tetragonal TaCo4Al3 (I4/mmm) was studied in r²SCAN, where its Fermi velocity (RMS average) equals 4.64 10⁵ m/s, its plasma frequency for light polarized along a equals 3.84 eV, its b-axis plasma frequency equals 3.84 eV and its Drude plasma frequency for E ∥ c equals 2.09 eV.